Simulation summary

Q: What does PET-MAD-S 1.6 (machine-learned potential) give for ScRbF2BrCl (#139)?
A: The transverse speed of sound in a polycrystal is 2.596 km/s and the elastic Debye temperature is 297.1 K.

Task: estimate the DFT (PBEsol) result for Ga2SSeTe (#8).
Answer: transverse speed of sound in a polycrystal 1.945 km/s and elastic Debye temperature 217.8 K

Q: What does r2SCAN meta-GGA give for AlRhF6 (R-3)?
A: The transverse speed of sound in a polycrystal is 3.341 km/s and the elastic Debye temperature is 490.3 K.

Task: estimate the DFT (PBEsol) result for InCu2BS4 (#82).
Answer: transverse speed of sound in a polycrystal 2.864 km/s and elastic Debye temperature 371.1 K

Q: What does HSE06 hybrid DFT give for Rb2MgO2 (rubidium magnesium oxide) (#72)?
A: The transverse speed of sound in a polycrystal is 1.820 km/s and the elastic Debye temperature is 227.6 K.

Q: What does HSE06 hybrid DFT give for ordered In0.25Ga0.75P0.75Sb0.25 (#156)?
A: The transverse speed of sound in a polycrystal is 2.998 km/s and the elastic Debye temperature is 344.8 K.

Q: What does DFT (PBEsol) give for Mo2SiC (#44)?
A: The transverse speed of sound in a polycrystal is 4.058 km/s and the elastic Debye temperature is 593.0 K.

Q: What does HISS give for the Sr-Eu-Al compound Sr2EuAl (#99)?
A: The transverse speed of sound in a polycrystal is 1.969 km/s and the elastic Debye temperature is 185.6 K.

Task: estimate the DFT (PBEsol) result for ordered In0.25Ga0.25Al0.5N (#8).
Answer: transverse speed of sound in a polycrystal 4.216 km/s and elastic Debye temperature 612.9 K

Q: What does PET-OMat-S (machine-learned potential) give for the Ni-Ga-Al-In compound Ni6Ga4AlIn (#139)?
A: The transverse speed of sound in a polycrystal is 2.384 km/s and the elastic Debye temperature is 340.7 K.

Task: estimate the DFT (PBEsol) result for LaInAlSn (Pmmm).
Answer: transverse speed of sound in a polycrystal 2.216 km/s and elastic Debye temperature 252.6 K

Q: What does DFT (PBEsol) give for BAl2P2As (#156)?
A: The transverse speed of sound in a polycrystal is 4.084 km/s and the elastic Debye temperature is 514.3 K.

Task: estimate the SevenNet-l3i5 (machine-learned potential) result for Cu2ZnGeTe3Se (P1).
Answer: transverse speed of sound in a polycrystal 1.812 km/s and elastic Debye temperature 203.1 K

Task: estimate the PET-MAD-S 1.6 (machine-learned potential) result for TiAuAgCs2S4 (#21).
Answer: transverse speed of sound in a polycrystal 1.799 km/s and elastic Debye temperature 196.4 K

Task: estimate the MACE-MPA-0+D3(BJ) (machine-learned potential) result for LaY3Ag4Te8 (lanthanum yttrium silver telluride) (#1).
Answer: transverse speed of sound in a polycrystal 1.811 km/s and elastic Debye temperature 195.4 K

Task: estimate the SevenNet-0 (machine-learned potential) result for CsKAgAs (cesium potassium silver arsenide) (#40).
Answer: transverse speed of sound in a polycrystal 1.292 km/s and elastic Debye temperature 130.7 K

Task: estimate the DFT (PBEsol) result for Y2NiSi (yttrium nickel silicide) (#38).
Answer: transverse speed of sound in a polycrystal 2.602 km/s and elastic Debye temperature 315.9 K

Q: What does DFT (PBEsol) give for the Fe-Co compound FeCo4 (#166)?
A: The transverse speed of sound in a polycrystal is 3.166 km/s and the elastic Debye temperature is 481.0 K.

Task: estimate the MACE-MPA-0+D3(BJ) (machine-learned potential) result for MgZnCdO3 (magnesium zinc cadmium oxide) (#1).
Answer: transverse speed of sound in a polycrystal 2.432 km/s and elastic Debye temperature 344.2 K

Task: estimate the SevenNet-0 (machine-learned potential) result for ordered Sc2Se2Te0.5S0.5 (#12).
Answer: transverse speed of sound in a polycrystal 2.310 km/s and elastic Debye temperature 260.1 K

Task: estimate the DFT (PBEsol) result for SnHgS2 (tin mercury sulfide) (#160).
Answer: transverse speed of sound in a polycrystal 1.468 km/s and elastic Debye temperature 167.2 K

Task: estimate the PET-OMat-S+D3(BJ) (machine-learned potential) result for Sr2Ba2AsSe2I (#10).
Answer: transverse speed of sound in a polycrystal 2.055 km/s and elastic Debye temperature 207.2 K

Task: estimate the DFT (PBEsol) result for Ba2PbF6 (barium lead fluoride) (#71).
Answer: transverse speed of sound in a polycrystal 2.039 km/s and elastic Debye temperature 257.4 K

Q: What does PET-OMAD-S (machine-learned potential) give for LaBaTeS (#12)?
A: The transverse speed of sound in a polycrystal is 1.943 km/s and the elastic Debye temperature is 204.6 K.